DFT results

r2SCAN ΔSCF predicts that an In atom (with a share of the trapped electrons; neighbours O at 2.14, 2.20, 2.20 and 2.47 Å; nearest metal Ga at 2.60 Å; 1.71 Å from the defect) at an O vacancy (charge 0; the missing O was bonded to 1 In and 2 Ga; nearest metals Ga at 1.5 Å, In at 1.7 Å, Ga at 2.5 Å, Zn at 3.3 Å and In at 3.4 Å) in amorphous InGaZnO4 with a low mass density of 5.53 g cm⁻³ (remark: not checked against measurements; a learned potential made the glass) has a ΔBE(In 3d) relative to the In mean in the defect-free film of -0.28 eV.